First-principles data

DFT (PBEsol) predicts that S at the asymmetric 104° grain boundary (2 -3 5)/(-1 0 -1) in MnP-type NiSi (lowest arrangement found, 3.16 solute atoms per nm²) (remark: not checked against measurements; the solute changed the boundary's structure; a lower structure may exist) has a segregation energy from its most stable site in bulk NiSi (negative if bound) (mean per solute atom) of -3.06 eV.